Computed values

| formula | symmetry | method | remark | magnetic moment per atom [μB per atom] |
|---|---|---|---|---|
| MgBeSi2As4 | No. 82 | DFT-HSE06 | - | 0.00 |
| Cd15ZnSe16S16 | P1 | DFT-r2SCAN | - | 0.00 |
| C3Bi2Se2 | No. 164 | DFT-r2SCAN | - | 0.00 |
| Co2NiIr | No. 63 | DFT-r2SCAN | - | 1.39 |
| In2Ga4S9 | No. 36 | r2SCAN+rVV10 | - | 0.00 |
| CaCd5As2Cl6 | No. 164 | r2SCAN+rVV10 | - | 0.00 |
| MgGa2N2 | No. 156 | DFT-r2SCAN | - | 0.00 |
| Sr23O22(O2)2 | No. 47 | DFT-r2SCAN | the magnetic order is undecided | 0.04 |